First-principles data

When the breaking of the In-O bond in a cluster model of In₂O₃, In(OH)F(H₂O)-OIn(OH)₂(H₂O), on reaction with F⁻ in the aqueous phase (3 additional explicit H₂O, etchant at 1 mol L⁻¹, path starting with binding of the new group at the metal center) is calculated with ωB97M-V/SMD//B3LYP-D4 (remark: this method missed its lab check; includes the metal's uptake of water; the metal may hold too few waters; forms with a further bridge, which can be much lower, were left out), the relative electronic energy of the pre-reactive complex (separated reactants set to zero) is -132.2 kJ/mol, the ΔE_elec of TS1 (In-F formation) vs. separated reactants is -101.6 kJ/mol, the relative electronic energy of the intermediate with the bond uncleaved and a new ligand other than water at the metal center (separated reactants = 0) is -142.8 kJ/mol, the Eel(TS2, In–O cleavage) − Eel(separated reactants) is -100.3 kJ/mol and the Eel(product complex) − Eel(separated reactants) is -101.9 kJ/mol. We ran PBEsol ΔSCF on r2SCAN+rVV10 geometries on a surface Ru atom (bonded to H, 6 Al and 4 Ru, and to C of the adsorbate; 0.1 Å above the adsorbate-free surface's top heavy atom) beside reacted SiMe3(OMe) (split into C3H9OSi (on Al and Ru) and CH3 (on Al and Ru)) on clean RuAl(110) (adsorption density 1.00 nm⁻²) (remark: its lab check passed, but had no case like this; other products may be lower) and found that its Ru 3d5/2 binding energy shift relative to the substrate peak is 0.10 eV. We ran rev-vdW-DF2//r2SCAN+rVV10 on the etch step *Al + *OH + HBr(g) → *Al-Br + H2O(g) (HBr turning OH into H2O) on AlN(0001), with OH on three in four of the top Al atoms and H2O on the rest (1.00 nm² cell) (remark: not checked against measurements; other bonds change too; the polar slab has an unscreened field; the surface is metastable, as it has a lower form) and found that its net energy change from isolated reactants to isolated products is -0.25 eV, its final-state energy relative to the separated reactants (products still adsorbed) is -0.48 eV and its desorption energy E_des of the volatile product is 0.23 eV. When a surface Ir atom (bonded to 9 Ir, and to Ru of the adsorbate; level with the adsorbate-free surface's top heavy atom) beside intact adsorbed RuCp2 on clean Ir(111) surface (adsorption density 0.98 nm⁻²) is calculated with RPBE ΔSCF on r2SCAN+rVV10 geometries (remark: its lab check passed, but had no case like this; partly dissociated, with a bond stretched by over 18%; at best metastable, as a reacted form is lower), the Ir 4f7/2 core-electron binding energy (CEBE) from EF on a scale anchored to one measured line is 60.41 eV and the Ir 4f7/2 binding energy shift relative to the substrate peak is -0.40 eV. When Fe on Zr's site in monoclinic ZrO2 (space group P21/c) (charge 0, spin 2, about C1 symmetry, nucleus: O with 3 Zr at 2.10 to 2.20 Å and 1 Fe at 2.31 Å, 2.31 Å from the atom with the most spin) is calculated with DD-PBE0 on HSE06 geometries (remark: the ground state is unsure), the ¹⁷O isotropic hyperfine coupling constant is -9.61 MHz, the anisotropic ¹⁷O hyperfine coupling constant b (A∥ = a + 2b) is -2.82 MHz, the ¹⁷O nuclear quadrupole coupling e²Qq/h is -1.28 MHz and the local spin population from Voronoi analysis is 0.055 electrons. We ran r2SCAN+rVV10 on the etch step (*Ge)(*Si)(*SiCl)GeCl + HCl(g) → (*Si)(*SiCl)GeCl2 + *GeH (HCl breaking the Ge-Ge back bond) on (100) surface of Si₀.₅Ge₀.₅ in the 2×1 reconstruction with one Cl at each end of every dimer (at the Ge that starts bonded to Cl at 2.16, Si at 2.40, Si at 2.47 and Ge at 2.44 Å, whose 2.44 Å bond breaks, 1.22 nm² cell) (remark: its k-points omit Γ, so the gap may be too wide; one random arrangement of the alloy) and found that its vacuum-aligned HOMO level of the starting slab is -6.30 eV and its E_LUMO (slab, before reaction, vs. vacuum) is -4.82 eV. We ran r²SCAN on an O atom (bonded to 1 In, 1 Ga and 1 Zn; 3.48 Å from the defect) at an O vacancy holding one H (charge +1; as H on metal; the missing O was bonded to 2 In and 2 Zn; nearest metals In at 2.0 Å, Zn at 2.2 Å, In at 2.3 Å, Zn at 2.6 Å and In at 3.4 Å) in a-InGaZnO (In:Ga:Zn = 4:2:3) (remark: not checked against measurements; a learned potential made the glass; without the cell's charged background, about 0.2 eV higher per unit of positive charge; with the core hole its sign may differ) and found that its initial-state ΔBE(O 1s) vs. the O mean in the defect-free film is -0.01 eV and its initial-state oxygen 1s core-electron binding energy minus that of the same atom without the defect is -0.04 eV. When MoOCl4 adsorbed on amorphous SiO2 with 4.1 Si-CH3 per nm² (1.45 nm² cell) is calculated with transition-state theory on rev-vdW-DF2//r2SCAN+rVV10 (remark: not checked against measurements; one patch of a glass that a learned potential made; the slab may have a lower form), the Arrhenius activation energy of molecular desorption at 250 °C is 0.40 eV, the log10 of the rate coefficient for molecular desorption in s⁻¹ at 150 °C is 12.0 and the log10 of the rate coefficient for molecular desorption in s⁻¹ at 250 °C is 13.0.